Within r2SCAN-D4//ωB97X-D3(BJ), the gas-phase bond fission of ZnHF yielding ZnH + F (remark: not checked against measurements) is found to have a BDE(0 K) of 5.44 eV.